Simulation summary

pristine (10-10) face of AlN, ordered monolayer of the sulfonic acid C6H6O3S (R-SO3H → RSO3* + H*, R = phenyl, H* on a surface anion), surface density 4.32 molecules per nm², 2 in each cell by rev-vdW-DF2 (remark: this kind of calculation missed its lab check; such changes were mostly too negative) -> change in work function on coating (the step in the vacuum level, with no band bending) -1.44 eV